DFT results

C18H12Lu2O14 (space group #2)
functional: r2SCAN+rVV10
formation energy per atom: -0.98 eV per atom

Zr3Fe (space group C2/m), (100) surface, ending in Zr over 2 Zr
functional: r²SCAN
work function: 3.69 eV

ThCuTlSe3 (space group #63), Tl_Cu, in the growth limit that most favours this defect
functional: r2SCAN+rVV10 with HSE06 band edges
remark: further charges may be stable
formation energy in the +2 charge state with the Fermi level at the valence band maximum: 0.28 eV
formation energy in the +1 charge state with the Fermi level at the valence band maximum: 1.04 eV
formation energy in the 0 charge state with the Fermi level at the valence band maximum: 1.73 eV
formation energy in the -1 charge state with the Fermi level at the valence band maximum: 3.66 eV
formation energy in the -2 charge state with the Fermi level at the valence band maximum: 5.37 eV
formation energy in the -3 charge state with the Fermi level at the valence band maximum: 7.60 eV

ordered Ga0.75Al0.25N (space group #6), Ga_Al, in the growth limit that most favours this defect
functional: r2SCAN with HSE06 band edges
formation energy in the 0 charge state with the Fermi level at the valence band maximum: 0.06 eV

UIn3 (space group Pm-3m), (110) surface, ending in 2 In over UIn and, on the other side, ending in UIn over 2 In
functional: r²SCAN
average surface formation energy: 1.12 J/m^2
mean surface stress (fxx + fyy)/2 (tension positive): 0.5 N/m

Mg2BaSe3 (space group #71), (010) surface plane, Mg2BaSe3 termination above Mg2BaSe3, from the bulk band edges
functional: r2SCAN+rVV10
ionization energy: 5.04 eV

tungsten sulfoselenide (space group #187), (0001) surface plane, Se termination above W, from the bulk band edges
functional: r2SCAN+rVV10
ionization energy: 5.14 eV

tetragonal zircon BiVO4 (space group I41/amd), Cl on O's site, in the growth that favours it most
functional: r2SCAN with HSE06 band edges
remark: further charges may be stable
formation energy with the Fermi level at midgap: 1.43 eV

In0.625Mo0.375N (space group P63mc), random alloy
functional: r²SCAN
remark: The cell didn't keep the structure that is given, since its atoms moved up to 1.7 Å from their sites and it was strained by 5%, so its values are those of a distorted form
enthalpy of mixing: 110.7 meV atom⁻¹
enthalpic interaction parameter: 0.945 eV per shared site
net magnetic spin moment μ_spin: 0.04 μB/atom
crystal density: 6.88 g/cc
relative volume of mixing ΔV_mix/V_Vegard: 4.4 %

ordered BaZr0.5Ti0.5O3 (space group #225), (110) surface plane, 2 O termination above Ba2ZrTiO2, from the bulk band edges
functional: HSE06
ionization energy: 7.20 eV

SnBa3P3 (space group #14), (100) surface plane, Ba termination above SnP, from the bulk band edges
functional: HSE06
electron affinity: 1.82 eV

FeZr5Sb3 (space group #193), (10-11) surface plane, ZrFe termination above Zr
functional: r²SCAN
work function: 3.61 eV